At the HSE06 level, an adatom of Ti on free-standing monolayer MoS2 (2H) under 2% biaxial tension (remark: such sites, shapes and spins missed their lab check) shows a Ti height above the top atomic layer in charge state +1 of 1.49 angstrom, a QB(Ti) at q = +1 of 1.33 e, a net magnetic moment from spin at q = 0 of 0.0 Bohr magnetons, a shortest Ti–S bond length, charge state 0 of 2.12 angstrom and a QB(Ti) at q = 0 of 1.48 e. At the rev-vdW-DF2//r2SCAN+rVV10 level, the reaction O-H* + WF6 → O-WF5* + HF (first ligand exchange) on (0001)-oriented beta-Si3N4 with surface concentrations of 6.0 OH/nm2 and 6.0 NH/nm2 (periodic cell with a 1.50 nm² cross section) (remark: not checked against measurements) shows a net energy change from isolated reactants to isolated products of -0.03 eV, an energy of the separated products relative to the separated reactants for the best site identified of -0.09 eV, a reaction energy from isolated reactants to adsorbed products (before desorption) of -0.15 eV and a gaseous product desorption energy of 0.12 eV. According to HSE06, N on Si's site near the interface of SiO2 on Si(001) (model 2) (depth in a-SiO2 = 0.8 Å, relative to interface 1) (remark: one site in one model; shallow levels aren't counted; includes a wider rearrangement of the stack; its rebonding leaves an atom further out short of a bond; its depth differs with its charge) has an equilibrium charge state at EF = E_VBM of Si of 1 e and a charge state of lowest formation energy at the Si conduction band minimum of -1 e. At the transition-state theory on ωB97M-V//r2SCAN+rVV10 level, the reaction O-Co(C5H5)* + MeOH → O-Co(OMe)* + CpH (co-reactant's ligand exchange; following O-H* + CoCp2 → O-Co(C5H5)* + CpH; the grafted Co is bonded to one O and one OH of the surface) on α-cristobalite SiO2(101) with 4.9 single silanols per nm² (1.63 nm² cell) (remark: r2SCAN+rVV10 missed its lab check on barriers; a spin crossing wasn't calculated; its electronic state is in doubt; the products lie above the transition state; the reference surface isn't in its lowest form; the reference surface relaxed to a lower form) shows a log10 of the surface reaction rate constant in s⁻¹, starting from the adsorbed state, at 100 °C of 2.6, a log10 of the surface reaction rate constant in s⁻¹, starting from the adsorbed state, at 200 °C of 4.7, a log10 of the surface reaction rate constant in s⁻¹, starting from the adsorbed state, at 300 °C of 6.2 and a log10 of the surface reaction rate constant in s⁻¹, starting from the adsorbed state, at 400 °C of 7.2. According to r2SCAN+rVV10, a periodic (001) heterostructure of alternating B1-phase MgO and ZnO layers (alternating 2 and 1 cation layers, stress-free, space group I4/mmm) (remark: not checked against measurements) has an average bond length at the Mg sites of 2.103 angstrom, a minimum bond length around Mg of 2.093 angstrom, a Mg effective coordination number of 6, a largest deviation of Mg from its ideal lattice site of 0.01 angstrom, an average bond length at the Zn sites of 2.114 angstrom and a minimum bond length around Zn of 2.108 angstrom. At the r2SCAN level, an O atom (bonded to 2 In and 1 Ga; 2.33 Å from the defect) at interstitial H (charge +1; as a hydroxyl; nearest metals Ga at 2.5 Å, In at 2.6 Å, In at 2.8 Å, In at 2.8 Å and In at 3.1 Å) in amorphous In-Ga-Zn oxide (In:Ga:Zn = 2:3:1) (remark: not checked against measurements; a learned potential made the glass; without the cell's charged background, about 0.2 eV higher per unit of positive charge; with the core hole its sign may differ) shows an O 1s binding energy shift in the initial-state approximation, relative to the O mean in the pristine film of -0.54 eV and an O 1s BE shift (initial state only, same atom, defective minus pristine) of 0.19 eV. According to r2SCAN on HSE06 geometries, a S_O center in beta-gallium oxide (space group C2/m, monoclinic) (charge +1, spin 1/2, on the O site with 3 Ga at a mean 1.91 Å, about C1 symmetry, nucleus: Ga with 6 O at 1.92 to 2.06 Å, 3.25 Å from the atom with the most spin) (remark: this charge is never the stable one) has a ⁶⁹Ga quadrupolar coupling constant CQ of 8.07 MHz and a Voronoi spin population of the atom of -0.003 electrons. According to PBEsol at r2SCAN's lattice, Si_Al-Ga_Al in theta-alumina (space group C2/m, monoclinic) (C1-symmetric defect with net charge -1) has a defect bond length d_Si-O (shortest) of 1.659 angstrom. According to rev-vdW-DF2//r2SCAN+rVV10, the reaction H* + H* → H2(g) (recombinative desorption) at two bonded surface atoms (Ga-H and As-H) on otherwise bare GaAs (110) face strained +3.0% parallel to the surface (1.44 nm² slab cell) (remark: not checked against measurements) has a ΔE_rxn (separated products) of 0.03 eV, a reaction energy to the adsorbed products, before desorption of -0.02 eV and a product desorption energy of 0.06 eV. According to r2SCAN-D4/SMD//B3LYP-D4, the aqueous cleavage of the Hf-O bond of Hf(OH)3-OAl(OH)2(H2O) (a cluster model of doped or mixed HfO2) by water (hydrolysis in pure water, 3 additional explicit water molecules) (remark: this method missed its lab check; includes the metal's uptake of water; the metal may hold too few waters; forms with a further bridge, which can be much lower, were left out) has a ΔG‡ (Hf–O cleavage, 25 °C, vs. separated reactants) of -31.0 kJ mol⁻¹. According to ωB97X-D3(BJ), the gas-phase abstraction Ni(EtCp)2 + CH3 → Ni(cyclo[C(CHCH3)CHCHCHCH])(EtCp) + CH4 has a R_C–H (reacting bond in reactant 1) of 1.10 angstrom, a Mayer bond order in reactant 1 of the C–H bond involved in the reaction of 0.94, a net charge on the Ni atom in reactant 1 by Hirshfeld partitioning of 0.22 e and a net atomic charge on the first reactant's reaction-site C from Hirshfeld population analysis of -0.07 e. At the r2SCAN+rVV10 level, the reaction PH3(g) → PH2* + H* (dissociative adsorption; PH2 goes to the Al atom and H to the N atom) at two top atoms that face each other across a trough (bare Al and bare N) on AlN(10-10) (clean surface) (periodic cell with a 1.23 nm² cross section) (remark: this method missed its lab check on barriers) shows an intrinsic activation energy (adsorbed state to transition state) of 0.32 eV, an energy of the transition state with respect to the infinitely separated reactants of -0.84 eV and a reverse barrier of 1.01 eV. At the PBEsol on HSE06 geometries level, a Ga dangling bond (backed by two As and one O) with Mg in place of the Ga (charge +2; 0.2 Å into the amorphous Al2O3 from the interface; nearest its centre are Mg at 0.0 Å, O at 1.9 Å and O at 2.0 Å) in a stack of Al2O3 on Ga-terminated GaAs(001) (remark: atoms' shifts narrowly missed their lab check; one small model of the interface; includes a wider rearrangement of the stack; atoms move off their sites; the defect has rebonded away from its first site) shows a defect-induced initial-state O 1s core-level shift for one atom 1.9 Å from the defect center of 0.70 eV, an initial-state O 1s core-level shift (CLS) in binding energy due to the defect for a single atom at 2.0 Å from its centre (lower in value of 2 inequivalent sites there) of -0.06 eV, a defect-induced initial-state O 1s binding-energy shift for one atom 2.0 Å from the defect center (higher-valued of 2 site types at that distance) of 0.62 eV, a defect-induced initial-state As 3d core-level shift for one atom 2.5 Å from the defect center of 0.85 eV, a defect-induced initial-state Al 2p core-level shift for one atom 2.7 Å from the defect center of 0.24 eV and a defect-induced initial-state O 1s core-level shift for one atom 3.0 Å from the defect center of 2.07 eV. According to LAK ΔSCF on r2SCAN geometries, an O atom (bonded to 1 Ti at 1.95 Å and 2 Zr at 1.99 to 2.49 Å; 2.8 Å from the defect's centre; 2.0 Å into the monoclinic ZrO2(010) from the electrode's outer plane) at F on N's site (in the electrode's outer plane) in a stack of monoclinic ZrO2(010) slab contacted on both sides by TiN(001), with a surplus of 5.5 O atoms nm⁻² (remark: atoms' shifts narrowly missed their lab check; one small model of the interface; the shift's zero is unsure by a few tenths of an eV) has a ΔEB(O 1s) with respect to the mean EB 3 to 5.5 Å from the metal in monoclinic ZrO2(010) without the defect of -0.84 eV. At the r2SCAN+rVV10 level, a Si atom (bonded to 3 Cl and Si, and to N of the surface) of intact adsorbed Si2Cl6 on Si(100)-(2×1), with one NH2 and one H on each dimer, and every NH2 on the same side of the row (coverage 0.85 per nm²) shows a shortest Si–Cl bond of 2.12 angstrom, a max. Si-Cl bond distance of 2.13 angstrom, a bonded Si–Si distance of 2.36 angstrom, an adsorbate–surface Si–N bond length of 1.95 angstrom and a perpendicular height above the outermost heavy atom of the adsorbate-free substrate of 1.5 angstrom. According to r2SCAN, V_Al-N_i in titanium trialuminide (Al3Ti) (space group I4/mmm, tetragonal) (Al vacancy at Wyckoff 2b, D0_22 structure) has a relaxation volume in a 256-site supercell of 1.1 Å^3, a shortest defect–Al distance of 1.96 angstrom, a distance from the N defect atom to the center of the vacant site of 1.96 angstrom and a Bader charge of the N defect atom of -2.28 e. According to harmonic transition-state theory on rev-vdW-DF2, the reaction Mo(N(CH3)2)4* → Mo(N(CH3)2)3* + N(CH3)2* on Mo(321) precovered with 5.4 CH3 per nm² (simulation cell of 1.67 nm² in the surface plane) (remark: this method missed its lab check on clean surfaces' barriers; the layer rearranges into a higher form than its reference, and a lower one may exist; the search may have missed a lower arrangement of the layer; may be too fast, as any rise to the separated fragments isn't counted) has a decadic logarithm of the forward rate coefficient in s⁻¹ at 200 °C of 11.6, a decadic logarithm of the forward rate coefficient in s⁻¹ at 300 °C of 11.8, a decadic logarithm of the forward rate coefficient in s⁻¹ at 400 °C of 12.0 and a log10(reaction probability per collision from the gas) at 300 °C, site blocking by the layer ignored of 0.0. At the PBE0-D3(BJ)//ωB97X-D3(BJ) level, the gas-phase ligand exchange WOF4 + SiCl(CH3)3 → WOClF3 + SiF(CH3)3 (remark: not checked against measurements) shows a ΔH‡(298 K) relative to separated reactants on the singlet surface of 60.2 kJ mol⁻¹. At the r2SCAN level, Sn_Hf-Ca_Hf in monoclinic hafnium oxide (charge -2, atom: Ca with 7 O at 2.21 to 2.43 Å, part of the defect) shows a ground-state Bader charge of Ca of 1.57 e. At the HSE06 on r2SCAN geometries level, interstitial Ag at the perfect screw dislocation in zinc sulfide (ZnS) (space group F-43m, cubic) (Burgers vector 1/2⟨110⟩, line along ⟨110⟩, core structure: shuffle set, in the middle of a six-membered ring, one defect per 15.2 Å of line) (remark: the same calculation in r2SCAN missed its lab check in Si; the core shifts or is rebuilt, so it depends on the defects' spacing) shows a binding energy to the dislocation in charge state +1 (positive = attractive) of 1.14 eV and a binding energy to the dislocation in charge state -1 (positive = attractive) of 2.32 eV. According to r2SCAN+rVV10//rev-vdW-DF2, the reaction Al(C2H5)(EtCp)* → Al(EtCp)* + C2H5* on Al/Ru-terminated RuAl(110) (remark: the same calculation in rev-vdW-DF2 missed its lab check; an adsorbate's ring lies on the surface, and has nearly left its metal; the slab's lower magnetic state isn't used) has a reaction barrier measured from the adsorbed reactant of 0.57 eV. At the r2SCAN level, an O atom (bonded to 3 Ga; 2.59 Å from the defect) at an O vacancy holding one H (charge -1; as H on metal; the missing O was bonded to 2 Ga and 1 Zn; nearest metals Ga at 1.4 Å, Ga at 1.8 Å, Zn at 2.8 Å, Ga at 3.2 Å and Ga at 3.3 Å) in amorphous Ga-Zn-O with Ga:Zn = 5:1 (remark: such values missed their lab check; a learned potential made the glass; metals trap two of the electrons; the sign means little, as η is near 1) shows a ¹⁷O quadrupolar coupling constant C_Q of 5.09 MHz and a η (EFG) of 0.92. At the r2SCAN with HSE06 band edges level, a Bi_C center in boron carbide (B4C) (space group Cm, monoclinic) (2a site, 6-fold coordinated by B, average neighbour distance 1.74 Å, at the chemical potentials giving the lowest formation energy, μ_Bi = 0 eV and μ_C = -0.55 eV referenced to the elements) (remark: not converged with the cell's size; not checked against measurements) shows a formation energy E_f of the defect with charge +1 for a Fermi level at the top of the valence band of 6.12 eV, a formation energy E_f of the defect with charge 0 for a Fermi level at the top of the valence band of 9.27 eV, a formation energy E_f of the defect with charge -1 for a Fermi level at the top of the valence band of 11.90 eV, a formation energy E_f of the defect with charge -2 for a Fermi level at the top of the valence band of 15.82 eV, a formation energy E_f of the defect with charge -3 for a Fermi level at the top of the valence band of 20.02 eV and an energy of defect formation with the Fermi level at the gap centre of 8.01 eV. According to r2SCAN, an O atom (bonded to 4 In; to 3 In without the defect; 2.60 Å from the defect) at an O vacancy holding two H (charge 0; as two H on metals; the missing O was bonded to 4 In; nearest metals In at 1.9 Å, In at 2.1 Å, In at 2.4 Å, In at 2.6 Å and In at 3.4 Å) in amorphous In-Zn-O with In:Zn = 2:1 (remark: not checked against measurements; a learned potential made the glass; with the core hole its sign may differ) has an O 1s binding energy shift in the initial-state approximation, relative to the O mean in the pristine film of 0.10 eV and an O 1s BE shift (initial state only, same atom, defective minus pristine) of -0.33 eV.